Computed values

According to r2SCAN+rVV10, BiIn3S6 (space group P21/m, monoclinic) has a net moment of 0.00 μB per atom.

At the r2SCAN+rVV10 level, ordered K0.25Na0.75GaTe2 (space group Cc, monoclinic) shows a net moment of 0.00 μB per atom.

According to DFT (r2SCAN), Zr3Fe5Al (space group P63/mcm, hexagonal) has a net moment of 0.83 μB per atom.

According to DFT-PBEsol, Zr30In5CBi18 (space group P-31m, trigonal) has a net moment of 0.00 μB per atom.

According to DFT (r2SCAN), Pm2Zr2O7 (space group P21) (remark: 4f moments left out) has a net moment of 0.00 μB per atom.

According to DFT (LDA), pyrite-type CdS2 (space group Pa-3, cubic) has a net moment of 0.00 μB per atom.

At the DFT (r2SCAN) level, NdHgAsO (space group P4/nmm, tetragonal) (remark: 4f moments left out) shows a net moment of 0.00 μB per atom.

According to r2SCAN+rVV10, In15AlN16 (space group I-43m) has a net moment of 0.00 μB per atom.

At the DFT (r2SCAN) level, LaTi6N9 (space group P-31m, trigonal) shows a net moment of 0.00 μB per atom.

At the r2SCAN+rVV10 level, Al2SnS4 (space group Pnna) shows a net moment of 0.00 μB per atom.

At the r2SCAN+rVV10 level, MgGaOSCl (space group P-3m1, trigonal) shows a net moment of 0.00 μB per atom.

At the r2SCANh level, Y16PdGa15O48 (space group P-1, triclinic) (remark: the magnetic order is undecided) shows a net moment of 0.01 μB per atom.